Calculated properties

compound & space group & system & functional & remark & result \\
\hline
diffusion of the pair of substitutional Si and a vacancy on Ni sites along the Σ5 (310)[001] symmetric tilt grain boundary in CsCl-type NiAl & - & - & DFT-PBEsol & not checked against measurements; the defect's lowest form includes an antisite, and might come apart & ΔE$_{seg}$ (reference: same defect in bulk NiAl, negative = segregation favored) -1.57 eV \\
gas-phase ligand exchange between B(CH$_3$)$_3$ and SiH$_3$N(CH$_3$)$_2$ to give B(CH$_3$)$_2$(N(CH$_3$)$_2$) and SiH$_3$CH$_3$ & - & - & ωB97M-V//ωB97X-D3(BJ) & - & Eckart transmission coefficient for the highest-energy transition state at 100 °C 1.1; Eckart transmission coefficient for the highest-energy transition state at 200 °C 1.1; Eckart transmission coefficient for the highest-energy transition state at 300 °C 1; Eckart transmission coefficient for the highest-energy transition state at 400 °C 1 \\
clean (111)-oriented Cu$_2$O surface & - & surface Cu atom (bonded to O, and to F of the adsorbate; 1.1 Å below the adsorbate-free surface's top heavy atom; one of 4 alike) beside reacted NF3 (split into NO (with O from the slab, with no bond to the surface) and 3 × F (on Cu)), coverage 0.81 per nm² & r2SCAN on r2SCAN+rVV10 geometries & another termination may be more stable; the surface is metastable, as it has a lower form; includes a rearrangement of the slab; other products may be lower & Bader atomic charge q(Cu) in the electronic ground state 0.55 e; range of initial-state Cu 2p3/2 core-level shifts among like atoms (max − min) 0.48 eV \\
germanium-I & - & complex of substitutional S and substitutional Bi, at the measured lattice, charge 0, spin 1/2, about Cs symmetry, nucleus: Bi with 3 Ge at 2.69 to 2.72 Å, part of the defect, 3.58 Å from the atom with the most spin & r2SCAN on HSE06 geometries & this charge is never the stable one; sensitive to the k-mesh & spin density integrated over the atom's Voronoi cell 0.016 electrons \\
free-standing (001) slab of antipolar orthorhombic (Pbca) Hf$_{0.5}$Zr$_{0.5}$O$_2$ with 6 cation layers & - & indexed on a 10.0 × 5.2 × 5.1 Å cell, Hf and Zr in alternate planes, bare, doped with 2 La for Hf and 1 O vacancy per 53 Å² cell, dopants in the outermost cation layer & r2SCAN on r2SCAN+rVV10 geometries & not checked against measurements & La solution energy with hexagonal La$_2$O$_3$ as reactant and monoclinic HfO$_2$ as product -0.938 eV per La; Δ(E$_{vac}$,near − E$_{vac}$,far) on doping (faces near to and far from the dopants) -1.40 eV \\
In-Ga-O in the amorphous phase (In:Ga at. ratio 3:1) & - & Ga atom (bonded to 4 O; 3.64 Å from the defect) at an O vacancy (charge +2; the missing O was bonded to 3 In; nearest metals In at 2.2 Å, In at 2.3 Å, In at 2.4 Å, Ga at 3.6 Å and Ga at 3.8 Å) & DFT (r2SCAN) & such values missed their lab check; a learned potential made the glass; includes a lasting rearrangement of the glass; the sign means little, as η is near 1 & ⁷¹Ga quadrupole coupling constant (C_Q) -12.4 MHz; η$_Q$ 0.97 \\
reaction Ti(N(CH3)2)2Cl2* → Ti(CH3NCH2)(N(CH3)2)Cl2* + H* on Al-terminated γ-TiAl(110) precovered with 5.8 C2H5 per nm² & - & 1.37 nm² cell & harmonic transition-state theory on optB88-vdW//rev-vdW-DF2 & the same calculation in rev-vdW-DF2 missed its lab check on clean surfaces' barriers; the surface itself rearranges; may include a further rebuilding of the surface; may be too fast, as any rise to the separated fragments isn't counted & log10 k$_{fwd}$ (s⁻¹) at 200 °C -7.9; log10 k$_{fwd}$ (s⁻¹) at 300 °C -4.4; log10 k$_{fwd}$ (s⁻¹) at 400 °C -1.9; log10 of the unblocked reaction probability per gas-surface encounter at 300 °C (no blocking by the layer) -15.4 \\
MoSi2 & I4/mmm & Ca on Si's site & optB86b-vdW on r2SCAN geometries & not checked against measurements; may not be converged with the cell's size & Ca impurity formation energy, referenced to bulk Ca and bulk Si 3.14 eV \\
amorphous Si$_2$N$_2$O with NH$_2$, OH and NH surface densities of 1.7, 3.4 and 3.4 nm⁻², respectively & - & etch step (*N)(*O)2Si(NH2) + HF(g) + NH3(g) → (*N)(*O)SiF(NH2) + *OH + NH3(g) (HF breaking the Si-O back bond, with NH3 as the proton's relay), at the Si that starts bonded to O at 1.63, O at 1.64, N at 1.71 and N at 1.72 Å, whose 1.63 Å bond breaks, 1.18 nm² cell & r2SCAN+rVV10 & its edge-sharing tetrahedra may be unusually reactive; one patch of a glass that a learned potential made; one site of one small amorphous model; the surface is metastable, as it has a lower form & zero-point energy correction to the reaction energy from separated reactants to separated products 0.12 eV \\
gaseous Zr(NMe2)3(OSiH3) & - & name: tris(dimethylamido)(siloxo)zirconium & binary-encounter-Bethe (BEB) theory on G0W0 levels//ωB97X-D3(BJ) & not checked against measurements & maximum total ionisation cross section by electron impact 37.3 Å²; electron energy at the peak of the ionisation cross section 73 eV \\
S-doped SiGe (F-43m, 7.3×10²⁰ cm⁻³, 3.12% of Ge sites substituted) & - & ordered alloy, periodic array of neutral dopants, at the undoped r2SCAN lattice, site symmetry -43m, no spin-orbit coupling & LAK on r2SCAN geometries & not checked against measurements; another form is close in energy, and other methods may prefer it; its carriers are neither clearly free nor bound; the conduction band edge is ill-defined & E(lowest split CBM level, doped) − E$_{CBM}$(undoped) -0.309 eV; spectral weight of the lowest sublevel of the split CBM 41 %; shift with doping of the next-to-lowest level of the split conduction band minimum (CBM) -0.019 eV; spectral weight of the second-lowest level formed by splitting of the conduction band edge E$_c$ 19 %; energy shift upon doping of the third-lowest level of the split conduction band minimum 0.202 eV; third-lowest split CB-edge level spectral weight 38 % \\
adsorbate-free Mo (110) facet & - & C atom (bonded to H, 2 C and Ru; one of 5 alike) of intact adsorbed RuCp2, coverage 0.89 per nm² & r2SCAN ΔSCF on r2SCAN+rVV10 geometries & not checked against measurements; partly dissociated, with a bond stretched by over 18% & C 1s core-level shift relative to C bonded to H, 2 C and Ru in gas-phase RuCp2 (adsorbate-free surface's work function added) -0.76 eV; initial-state part of the C 1s shift (relative to C bonded to H, 2 C and Ru in gaseous RuCp2, after adding the adsorbate-free surface's work function) 1.54 eV; final-state (screening) part of the C 1s shift (relative to C bonded to H, 2 C and Ru in gaseous RuCp2, after adding the adsorbate-free surface's work function) -2.30 eV \\
O-vacancy defect near the interface between SiO$_2$ and Si(110) & - & 2.6 Å into the amorphous SiO2 from interface 1, total charge 0, reaction: Si-Si + H2 → Si-H + H-Si & RPBE & one path at one site in one model; may include a change elsewhere in the stack; not checked against measurements & E$_{TS}$ − E$_{IS}$ 2.20 eV; reverse barrier 2.58 eV; ΔE$_{rxn}$ -0.38 eV \\
amorphous mixed oxide of indium, gallium and zinc in the atomic proportions 1:2:1 & - & O atom (bonded to 2 Ga and 1 Zn; 3.48 Å from the defect) at an O vacancy holding two H (charge 0; as two H on metals; the missing O was bonded to 2 In, 1 Ga and 1 Zn; nearest metals Zn at 2.1 Å, In at 2.2 Å, Ga at 2.3 Å, In at 2.4 Å and In at 3.3 Å) & DFT (r2SCAN) & such values missed their lab check; a learned potential made the glass & electric quadrupole coupling constant C_Q of the O-17 nucleus 4.89 MHz; η$_Q$ 0.37 \\
free-standing (100) slab of antipolar orthorhombic (Pbca) Hf$_{0.5}$Zr$_{0.5}$O$_2$ with 6 cation layers & - & indexed on a 10.0 × 5.2 × 5.1 Å cell, Hf and Zr in alternate planes, with 1 HCl taken up on each face per 27 Å² cell & r2SCAN+rVV10 & not checked against measurements; the bare film is only metastable & reaction energy per HCl taken up by the bare film (negative if exothermic) -2.218 eV \\
beta-Si3N4 & P63/m & C on N's site next to interstitial H, on the N site with 3 Si neighbours at a mean 1.73 Å, net spin 0 μB at charge +2 and 1 μB at charge +1, in a metastable form at charge +1 & DD-r2SCAN & a lower electronic state was found; one charge is never the lowest (negative U); the pair isn't bound at some charges; one vibration describes it poorly; such values missed their lab check & S (q = +2, from the q = +1 geometry) 20; effective phonon frequency ħΩ for charge state +2 in the +2/+1 configuration coordinate diagram 67 meV; S (q = +1, from the q = +2 geometry) 71; effective phonon frequency ħΩ for charge state +1 in the +2/+1 configuration coordinate diagram 48 meV; spectral width of the emission at T = 0 K (e⁻ capture, initial q = +2) 0.86 eV \\
As dangling bond (back-bonded to two Ga and one In) near the Al$_2$O$_3$/In$_{0.5}$Ga$_{0.5}$As(110) interface & - & 1.1 Å into the In0.5Ga0.5As from interface 2, the lower (110) face of In0.5Ga0.5As against Al2O3, total charge 0, reaction: As-H + H2O → As-OH + H2 & r2SCAN+rVV10 & one path at one site in one model; an end point may not be fully relaxed; the path dips below its start; not checked against measurements & ΔE$_{rxn}$ 0.86 eV \\
α-cristobalite SiO2(101) with 4.9 single silanols per nm² & - & C atom (in C5H5Mn; bonded to H, 2 C and Mn; one of 5 alike) of the adsorbed product of the step O-H* + MnCp2 → O-Mn(C5H5)* + CpH, coverage 0.61 per nm² & r2SCAN on r2SCAN+rVV10 geometries & the product may have lower forms & Bader atomic charge q(C) in the electronic ground state -0.10 e; Bader charge of C with the core hole (hole charge included) -1.26 e; change in adsorbate Bader electron population from the ground state to the core-hole state (overestimates electron transfer) 0.11; range of initial-state C 1s core-level shifts among like atoms (max − min) 0.15 eV \\
hexagonal lanthanum oxide & P$\bar{3}$m1 & complex of the O self-interstitial and a H interstitial, charge -1, at a 6-fold site of O, C2h symmetry, local vibrational mode: the 4th highest of 5 & DFT (r2SCAN) & its lab check passed, but had no case like this; the structure may be metastable in r2SCAN & harmonic wavenumber 777 cm⁻¹; harmonic LVM frequency with the defect's ¹⁶O replaced by ¹⁸O 755 cm⁻¹; ¹⁸O-labelled mode wavenumber in the harmonic approximation (label replacing one ¹⁶O at 1.17 Å from the H of the defect) 755 cm⁻¹ \\
substitutional lithium on an nickel site in a-Ni$_{50}$Ta$_{50}$ & - & mean over sites & DFT (r2SCAN) & not checked against measurements; a learned potential made the glass; only 2 sites gave a value; sites were chosen for an easy hop of the host's atom & binding energy of the solute–V_Ni pair at neighbouring sites (positive = bound) -0.25 eV \\
gaseous Nb(NMe2)4 & - & name: tetrakis(dimethylamido)niobium & binary-encounter-Bethe (BEB) theory on Hartree-Fock orbitals with an ωB97M-V threshold & not checked against measurements & Maxwellian electron-impact ionization rate coefficient at T$_e$ = 2 eV 1.7e-15 m³/s; Maxwellian electron-impact ionization rate coefficient at T$_e$ = 3 eV 9.4e-15 m³/s; Maxwellian electron-impact ionization rate coefficient at T$_e$ = 5 eV 5.1e-14 m³/s; Maxwellian electron-impact ionization rate coefficient at T$_e$ = 10 eV 2.5e-13 m³/s \\
amorphous mixed oxide of indium, gallium and zinc in the atomic proportions 2:1:3 & - & Ga atom (with a share of the trapped electrons; neighbours O at 1.91, 1.92 and 1.99 Å; nearest metal Zn at 2.59 Å; 1.39 Å from the defect) at an O vacancy (charge 0; the missing O was bonded to 1 Ga and 2 Zn; nearest metals Ga at 1.4 Å, Zn at 1.5 Å, Zn at 2.1 Å, Zn at 3.1 Å and In at 3.5 Å) & HSE06 ΔSCF on r2SCAN geometries & not checked against measurements; a learned potential made the glass & E$_B$(Ga 2p) − ⟨E$_B$(Ga 2p, defect-free film)⟩ -0.43 eV \\
cubic gallium antimonide & F$\bar{4}$3m & Ga PKA, bonded to 4 Sb, 144-atom cell at 0 K, kicked along [-1 1 0.2], 43° from pointing at a bonded neighbour, on a line that passes 0.6 Å from the Ga atom 4.3 Å ahead, one trajectory after a recoil of 7.57 eV & r2SCAN molecular dynamics & - & kinetic energy of the primary knock-on atom at 57.77 fs 3.28 eV; kinetic energy of the primary knock-on atom at 86.39 fs 2.12 eV; kinetic energy of the primary knock-on atom at 132.92 fs 0.49 eV; kinetic energy of the primary knock-on atom at 192.92 fs 0.14 eV; kinetic energy of the primary knock-on atom at 290.42 fs 0.13 eV; kinetic energy of the primary knock-on atom at 440.42 fs 0.03 eV \\
In-Zn-O in the amorphous phase (In:Zn at. ratio 2:1) & - & O atom (bonded to 2 In and 1 Zn; to 2 In and 2 Zn without the defect; 2.65 Å from the defect) at interstitial H (charge +1; as a hydroxyl; nearest metals Zn at 2.5 Å, In at 2.6 Å, In at 2.7 Å, In at 3.1 Å and Zn at 3.1 Å) & LAK on r2SCAN geometries & such values missed their lab check; a learned potential made the glass; includes a lasting rearrangement of the glass & electric quadrupole coupling constant C_Q of the O-17 nucleus 5.53 MHz \\
hydroxylated m-HfO$_2$($\bar{1}$11) slab with 2.3 singly coordinated and 2.3 bridge-bonded OH groups per nm² of surface & - & C atom (bonded to O and Ru; one of 2 alike) of intact adsorbed RuCpEt(CO)2, coverage 0.76 per nm² & r2SCAN on r2SCAN+rVV10 geometries & - & Bader atomic charge q(C) in the electronic ground state 0.97 e; Bader charge of C with the core hole (hole charge included) 0.37 e; change in adsorbate Bader electron population from the ground state to the core-hole state (overestimates electron transfer) 0.10; range of initial-state C 1s core-level shifts among like atoms (max − min) 0.28 eV \\
[Ni(C$_3$H$_4$N$_2$)$_2$(OH)(H$_2$O)$_3$]⁺(aq) & - & octahedral, triplet, ligand bound by 2 ring N, protonated at ring N ×2; ligand, in any protonation state: pyrazole & ωB97M-V/SMD//B3LYP-D4 with no outer waters & - & IAO charge on Ni 1.35 e; mean intrinsic atomic orbital charge per pyrazole ligand 0.07 e; mean IAO partial charge on the H₂O ligands 0.08 e; IAO partial charge of the OH ligand -0.72 e; net atomic charge of the most positive H from IAO population analysis 0.429 e; electron spin population at the nickel centre 1.74 \\
trigonal Al$_3$Ni$_2$ & P$\bar{3}$m1 & substitutional Ca impurity at the Al site, the lowest of the inequivalent sites, rich limits set by the pure elements or spontaneous vacancies, ignoring other compounds & optB86b-vdW on r2SCAN geometries & not checked against measurements & heat of solution of bulk calcium at the Ni-rich limit 1.20 eV; heat of solution of bulk calcium at the Al-rich limit 2.23 eV \\
amorphous In-Ga-Zn oxide (In:Ga:Zn = 2:1:2) & - & Ga atom (with a share of the trapped electrons; neighbours O at 1.88, 1.89 and 1.95 Å; nearest metal Zn at 2.46 Å; 1.91 Å from the defect) at an O vacancy (charge 0; the missing O was bonded to 1 Ga and 3 Zn; nearest metals Zn at 1.2 Å, Ga at 1.9 Å, Zn at 2.3 Å, Zn at 2.6 Å and Zn at 3.6 Å) & r2SCAN ΔSCF & not checked against measurements; a learned potential made the glass & E$_B$(Ga 2p) − ⟨E$_B$(Ga 2p, defect-free film)⟩ -0.74 eV \\
the aqueous cleavage of the Si-O bond of SiF3-OSn(OH)3 (a cluster model of a silicate of Sn) by HF with H3O⁺ & - & 3 further explicit waters, etchant at 1 mol/L, its parts already together, associative path & ωB97M-V/SMD//B3LYP-D4 & this method missed its lab check; includes the metal's uptake of water; the metal may hold too few waters; forms with a further bridge, which can be much lower, were left out & G(INT3, adduct) − G(separated reactants) at 25 °C -75.2 kJ/mol; ΔG(separated reactants → TS4) at 25 °C (H transfer with Si–O bond breaking) -44.7 kJ/mol; product-complex free energy at 25 °C, referenced to the free reactants -59.4 kJ/mol \\
hexagonal boron nitride & - & complex of a substitutional Be impurity at the B site and a substitutional Al impurity at the B site, at the measured lattice, charge +1, spin 1, about C1 symmetry, nucleus: Al with 4 N at 1.77 to 2.01 Å, part of the defect, 1.79 Å from the atom with the most spin & PBEsol on HSE06 geometries & - & e²qQ/h of ²⁷Al 8.95 MHz; spin density integrated over the atom's Voronoi cell 0.008 electrons \\
reaction Al(N(CH3)2)2I* → Al(N(CH3)2)I* + N(CH3)2* on Al-terminated D023-ZrAl3(110) & - & - & optB88-vdW//rev-vdW-DF2 & the same calculation in rev-vdW-DF2 missed its lab check & activation barrier relative to the adsorbed reactant 0.67 eV; transition-state level on the energy profile, with the gas-phase reactant as zero -2.44 eV \\
amorphous mixed oxide of indium, gallium and zinc in the atomic proportions 1:3:6 & - & O atom (bonded to 1 Ga and 3 Zn; 3.18 Å from the defect) at an O vacancy holding one H (charge -1; as H on metal; the missing O was bonded to 1 Ga and 3 Zn; nearest metals Zn at 1.9 Å, Zn at 2.0 Å, Ga at 2.1 Å, Zn at 2.7 Å and Ga at 2.8 Å) & DFT (r2SCAN) & not checked against measurements; a learned potential made the glass; metals trap two of the electrons, and in HSE06 such forms are almost never as stable as charge +1; without the cell's charged background, about 0.2 eV higher per unit of positive charge; with the core hole its sign may differ & initial-state O 1s core-level binding energy shift relative to the O average in the defect-free film -0.04 eV; initial-state oxygen 1s core-electron binding energy minus that of the same atom without the defect -0.10 eV \\